Calculated properties

According to r²SCAN+rVV10, the (010) face of MgBe4Se5 (No. 36) has a surface energy of 0.60 J/m2.